{"compound": "gas-phase dissociative ionization e⁻ + Mn(MeCp)(CO)2 → Mn(CO)2⁺ + MeCp + 2 e⁻", "method": "r2SCAN-D4//ωB97X-D3(BJ)", "remark": "not checked against measurements; a ground state's spin is unsure", "thermochemical threshold energy at 0 K [eV]": 10.68}
{"compound": "the gas-phase dissociative ionization e⁻ + GeOI → GeO + I⁺ + 2 e⁻", "method": "r2SCAN-D4//ωB97X-D3(BJ)", "remark": "not checked against measurements", "thermochemical threshold energy at 0 K [eV]": 11.03}
{"compound": "the gas-phase dissociative electron attachment e⁻ + RuEt(CO)2 → RuEt(CO)⁻ + CO", "method": "B2GP-PLYP-D3(BJ)//ωB97X-D3(BJ)", "remark": "not checked against measurements; a ground state's spin is unsure", "thermochemical threshold energy at 0 K [eV]": 0.67}
{"compound": "gas-phase dissociative electron attachment e⁻ + MoOCl(OtBu) → MoOCl + OtBu⁻", "method": "r2SCAN-D4//ωB97X-D3(BJ)", "remark": "not checked against measurements", "thermochemical threshold energy at 0 K [eV]": 2.47}
{"compound": "gas-phase dissociative ionization e⁻ + MoCl3(OtBu) → MoCl3 + OtBu⁺ (rearranged) + 2 e⁻", "method": "r2SCAN-D4//ωB97X-D3(BJ)", "remark": "not checked against measurements", "thermochemical threshold energy at 0 K [eV]": 9.49}
{"compound": "gas-phase dissociative electron attachment e⁻ + 4-FC6H4NH2 → C6H5FN (SMILES [NH]c1ccc(F)cc1) + H⁻", "system": "parent molecule: 4-fluoroaniline", "method": "CCSD(T)//ωB97X-D3(BJ)", "remark": "not checked against measurements", "thermochemical threshold energy at 0 K [eV]": 3.12}
{"compound": "dissociative electron attachment to gas-phase SiH2(OH2) yielding H⁻ and SiH(OH2)", "method": "CCSD(T)//ωB97X-D3(BJ)", "remark": "not checked against measurements", "thermochemical threshold energy at 0 K [eV]": 2.56}
{"compound": "dissociative electron capture by ZrCl2(OH)2 in the gas phase giving ZrCl2(OH) + OH⁻", "method": "CCSD(T)//ωB97X-D3(BJ)", "remark": "not checked against measurements", "thermochemical threshold energy at 0 K [eV]": 3.66}
{"compound": "the gas-phase dissociative electron attachment e⁻ + InH2I → InHI⁻ + H", "method": "CCSD(T)//ωB97X-D3(BJ)", "remark": "not checked against measurements", "thermochemical threshold energy at 0 K [eV]": 0.52}
{"compound": "Cu(CO)2⁻ formation through loss of neutral CO in DEA to gaseous Cu(CO)3", "method": "PBE0-D3(BJ)//ωB97X-D3(BJ)", "remark": "not checked against measurements", "thermochemical threshold energy at 0 K [eV]": 0.03}
{"compound": "reaction CClBrI(g) + e⁻ → CBrI⁺(g) + Cl⁻(g) + e⁻", "method": "ωB97M-V//ωB97X-D3(BJ)", "remark": "not checked against measurements", "thermochemical threshold energy at 0 K [eV]": 7.96}
{"compound": "CF3⁻ formation through loss of neutral HCO in DEA to gaseous CF3CHO", "system": "parent molecule: trifluoroacetaldehyde", "method": "CCSD(T)//ωB97X-D3(BJ)", "remark": "not checked against measurements", "thermochemical threshold energy at 0 K [eV]": 1.77}
{"compound": "gas-phase dissociative electron attachment e⁻ + BH2(SiMe3) → BH(SiMe3) + H⁻", "method": "r2SCAN-D4//ωB97X-D3(BJ)", "remark": "not checked against measurements", "thermochemical threshold energy at 0 K [eV]": 3.40}
{"compound": "gas-phase dissociative ionization e⁻ + GeCl3(OEt) → GeCl2(OEt)⁺ + Cl + 2 e⁻", "method": "PBE0-D3(BJ)//ωB97X-D3(BJ)", "remark": "not checked against measurements", "thermochemical threshold energy at 0 K [eV]": 11.75}
{"compound": "HfH + Cl⁺ + 2e⁻ channel in the electron ionization of gas-phase HfHCl", "method": "B2GP-PLYP-D3(BJ)//ωB97X-D3(BJ)", "remark": "not checked against measurements", "thermochemical threshold energy at 0 K [eV]": 18.10}
{"compound": "dissociative attachment of a free electron to MoFCl3 (gas phase, products MoFCl2⁻ and Cl)", "method": "ωB97M-V//ωB97X-D3(BJ)", "remark": "not checked against measurements", "thermochemical threshold energy at 0 K [eV]": 1.15}
{"compound": "the gas-phase dissociative electron attachment e⁻ + InH(OH) → InH⁻ + OH", "method": "ωB97M-V//ωB97X-D3(BJ)", "remark": "not checked against measurements", "thermochemical threshold energy at 0 K [eV]": 2.15}
{"compound": "dissociative (e,2e) ionization of gas-phase Pt(PF3) to PF3⁺ and neutral Pt", "method": "CCSD(T)//ωB97X-D3(BJ)", "remark": "not checked against measurements; includes a large, rough spin-orbit shift; a ground state's spin is unsure", "thermochemical threshold energy at 0 K [eV]": 14.36}
{"compound": "electron-impact cracking of CFBr2I gas to CFBrI⁺ + Br + 2e⁻", "method": "r2SCAN-D4//ωB97X-D3(BJ)", "thermochemical threshold energy at 0 K [eV]": 10.18}
{"compound": "electron-impact cracking of YCl2Br gas to YClBr⁺ + Cl + 2e⁻", "method": "PBE0-D3(BJ)//ωB97X-D3(BJ)", "remark": "not checked against measurements", "thermochemical threshold energy at 0 K [eV]": 11.79}
{"compound": "the gas-phase dissociative electron attachment e⁻ + GaMe2(OtBu) → GaMe(OtBu)⁻ + CH3", "method": "PBE0-D3(BJ)//ωB97X-D3(BJ)", "remark": "not checked against measurements", "thermochemical threshold energy at 0 K [eV]": 1.71}
{"compound": "gas-phase dissociative ionization e⁻ + C5F12 → n-C4F9 + CF3⁺ + 2 e⁻", "system": "parent molecule: perfluoropentane", "method": "PBE0-D3(BJ)//ωB97X-D3(BJ)", "thermochemical threshold energy at 0 K [eV]": 12.67}
{"compound": "dissociative attachment of a free electron to MoCl5(OH) (gas phase, products MoCl4(OH)⁻ and Cl)", "method": "PBE0-D3(BJ)//ωB97X-D3(BJ)", "remark": "not checked against measurements", "thermochemical threshold energy at 0 K [eV]": -2.61}
{"compound": "electron-attachment-induced dissociation of gaseous PBr into Br⁻ and a neutral phosphorus atom", "method": "B2GP-PLYP-D3(BJ)//ωB97X-D3(BJ)", "remark": "not checked against measurements", "thermochemical threshold energy at 0 K [eV]": -0.53}
{"compound": "SiHF2 + I⁺ + 2e⁻ channel in the electron ionization of gas-phase SiHF2I", "method": "PBE0-D3(BJ)//ωB97X-D3(BJ)", "remark": "not checked against measurements", "thermochemical threshold energy at 0 K [eV]": 13.67}
{"compound": "the gas-phase dissociative electron attachment e⁻ + CH2FCF3 → CF3CHF⁻ + H", "system": "parent molecule: 1,1,1,2-tetrafluoroethane", "method": "ωB97M-V//ωB97X-D3(BJ)", "remark": "not checked against measurements", "thermochemical threshold energy at 0 K [eV]": 2.79}
{"compound": "the gas-phase dissociative ionization e⁻ + IrO2Br2 → IrOBr2 + O⁺ + 2 e⁻", "method": "B2GP-PLYP-D3(BJ)//ωB97X-D3(BJ)", "remark": "not checked against measurements; spin-contaminated", "thermochemical threshold energy at 0 K [eV]": 16.82}
{"compound": "gas-phase dissociative electron attachment e⁻ + IrMe(CO)4 → IrMe(CO)3⁻ + CO", "method": "r2SCAN-D4//ωB97X-D3(BJ)", "remark": "not checked against measurements", "thermochemical threshold energy at 0 K [eV]": -0.34}
{"compound": "gas-phase dissociative electron attachment e⁻ + IrMeF2 → IrMeF⁻ (rearranged) + F", "method": "PBE0-D3(BJ)//ωB97X-D3(BJ)", "remark": "not checked against measurements; a ground state's spin is unsure", "thermochemical threshold energy at 0 K [eV]": 2.39}
{"compound": "gas-phase dissociative attachment (e + CF3CF=CH2 → F + CF3CCH2⁻)", "system": "parent molecule: 2,3,3,3-tetrafluoropropene", "method": "PBE0-D3(BJ)//ωB97X-D3(BJ)", "remark": "not checked against measurements", "thermochemical threshold energy at 0 K [eV]": 3.44}
{"compound": "gas-phase ion-pair formation e⁻ + ZnMe2(SMe2) → ZnMe(SMe2)⁺ + CH3⁻ + e⁻", "method": "B2GP-PLYP-D3(BJ)//ωB97X-D3(BJ)", "remark": "not checked against measurements", "thermochemical threshold energy at 0 K [eV]": 8.07}
{"compound": "electron-impact cracking of MgBr2 gas to MgBr⁺ + Br + 2e⁻", "method": "CCSD(T)//ωB97X-D3(BJ)", "remark": "not checked against measurements", "thermochemical threshold energy at 0 K [eV]": 11.71}